First-principles data

monoclinic YTiO$_3$ (Cc) (at 300 K) was studied in r²SCAN+U, where its median heat-carrier MFP equals 58 nm, its thermal-conductivity-weighted median phonon group velocity equals 3.8 km/s and its median heat-carrier lifetime equals 12 ps.